With r2SCAN+rVV10, we obtain for the reaction Hf(NEtMe)4 → C12H31HfN4* + H* (by C-H scission; Hf(NEtMe)4 = tetrakis(ethylmethylamido)hafnium) at a full inhibitor layer of butanal (bound by butanal → C4H7O* + ½ H2; 4.0 per nm²) on bare tungsten(110) (surface cell area 1.48 nm²) (remark: an unconfirmed saddle) a Bader partial charge on the reacting W atom in the transition-state structure of 0.32 e, a Bader partial charge on the reacting C atom in the transition-state structure of -0.24 e and a Bader partial charge on the reacting H atom in the transition-state structure of -0.22 e.